Calculated properties

Pb(111) bonded to La2O3(0001) by r2SCAN+rVV10 → interfacial separation 2.81 Å
CuPd(110) on NaF(001) (rock salt structure) by r2SCAN+rVV10 → interfacial separation 2.67 Å
RuAl(110) bonded to PtSi(210) by r2SCAN+rVV10 → interfacial separation 1.74 Å
Cr(110) bonded to MgTiO3(10−14) by r2SCAN+rVV10 → interfacial separation 1.25 Å
Au(111) bonded to Hf-terminated SrHfO3(010) by r2SCAN+rVV10 → interfacial separation 2.39 Å
Rh(111) bonded to Ti-terminated PbTiO3(100) by r2SCAN+rVV10 → interfacial separation 2.02 Å
Au(111) bonded to NaTaO3(120) by r2SCAN+rVV10 → interfacial separation 2.24 Å
Zr(0001) on CoSi(001) (FeSi structure) by r2SCAN+rVV10 → interfacial separation 1.91 Å
Pt(111) bonded to Bi2O3(010) by r2SCAN+rVV10 → interfacial separation 2.16 Å
In(101) bonded to YAlO3(100) by r2SCAN+rVV10 → interfacial separation 2.39 Å
Cr(110) bonded to ReB2(11−20) by r2SCAN+rVV10 → interfacial separation 1.87 Å
Pt3Sn(111) bonded to CdF2(111) by r2SCAN+rVV10 → interfacial separation 2.32 Å
Co(0001) bonded to ε-TaN-structured TaN(10−11) by r2SCAN+rVV10 → interfacial separation 1.53 Å